Calculated properties

the MoZr2HfC4(010) surface (space group C2/m) (thickness t = 6.4 Å) was studied in PBEsol, where its work function φ equals 3.68 eV.
the IrSr3N3(0001) surface (space group P63/m) (thickness t = 10.5 Å) was studied in HSE06, where its work function φ equals 2.86 eV.
the PdYBC(100) surface (space group P4/nmm) (thickness t = 11.1 Å) was studied in LDA, where its work function φ equals 3.97 eV.
The (10-10) surface of HfMoAs (space group P-62m) (6.1 Å film) was studied in HSE06, where its work function φ equals 3.95 eV.
Within HSE06, the PdNbTa(100) surface (space group P4/nmm) (thickness t = 6.5 Å) is found to have a work function φ of 3.83 eV.
Within HSE06, the (010) surface of FePdSb4 (space group P21/c) (9.5 Å film) (remark: doubtful: the cells may differ in a second way, such as a distortion that only some of them made, so their differences needn't come from the stated change) is found to have a work function φ of 4.55 eV.
Within r²SCAN, the Ga4Ag2Sc3(110) surface (space group C2/m) (thickness t = 11.8 Å) is found to have a work function φ of 3.68 eV.
Within HISS, a film with its surfaces parallel to the (001) planes of Cu8AgPt3 (slab thickness ca. 13 Å, Miller indices {111} referred to the underlying cubic lattice) is found to have a work function φ of 4.69 eV.
A film with its surfaces parallel to the (110) planes of AuMgBa2 (approximately 8 Å thick, indexed in the ordered unit cell, with Cu on the outermost Au sites) was studied in PBEsol, where its work function φ equals 2.46 eV.
The (100) surface of Au4Ag3Sn2 (space group C2/m) (13.1 Å film) was studied in SG4, where its work function φ equals 4.22 eV.
Within r²SCAN+D4, the ZnAu4(10-11) surface (space group R-3m) (thickness t = 10.0 Å) is found to have a work function φ of 4.80 eV.
Within HSE06, the AuTa5(100) surface (space group Cmmm) (thickness t = 5.1 Å) is found to have a work function φ of 3.94 eV.
Within LDA, the (110) surface of CaLaZnIn (space group F-43m) (5.3 Å film) is found to have a work function φ of 3.23 eV.
Within PBEsol, a film with its surfaces parallel to the (010) planes of La2C2O (~9 Å thick, indexed on the ordered crystal's axes) is found to have a work function φ of 2.30 eV.
Within r²SCAN, the Ru3TaTi2(010) surface (space group Cmmm) (thickness t = 19.5 Å) is found to have a work function φ of 4.56 eV.
Within PBEsol, the ZrSc2N3(10-10) surface (space group P-3m1) (thickness t = 5.5 Å) is found to have a work function φ of 3.61 eV.
Within PBEsol, the Ga5AgMg4(101) surface (space group P4/mmm) (thickness t = 8.9 Å) (remark: doubtful: the cells may differ in a second way, such as a distortion that only some of them made, so their differences needn't come from the stated change) is found to have a work function φ of 3.93 eV.
Within HSE06, a film with its surfaces parallel to the (0001) planes of Sn2V (thickness ~7 Å, Pb replacing the outermost Sn atoms) is found to have a work function φ of 3.90 eV.
the GaZn4Au(110) surface (space group P4/mmm) (thickness t = 4.8 Å) was studied in HSE06 (remark: doubtful), where its work function φ equals 4.43 eV.
Within r²SCAN+D3(BJ), a 2D sheet of V2Se (space group P4/nmm) (2L) is found to have a work function φ of 4.07 eV.
Within LDA, the Sc5AsSe5(010) surface (space group C2/m) (thickness t = 8.1 Å) is found to have a work function φ of 3.73 eV.
Within LDA, a film with its surfaces parallel to the (101) planes of ZnRh5 (slab thickness ca. 10 Å, Miller indices {331} referred to the underlying cubic lattice) is found to have a work function φ of 4.79 eV.
Within r²SCAN, the Ga2LaSi2(11-20) surface (space group P-3m1) (thickness t = 12.8 Å) is found to have a work function φ of 3.75 eV.
Within HISS, the (11-20) surface of Sc3C (space group R-3m) (4.9 Å film) is found to have a work function φ of 3.29 eV.